Simulation summary

Calculations on Ga2AlAs2P (space group #22) with OFR2 (remark: doubtful: it includes the strain energy of another functional's geometry) yield an energy relative to the composition-weighted average of Ga2AlAs3 and Ga2AlP3 in their F222 forms of 12.36 meV per atom.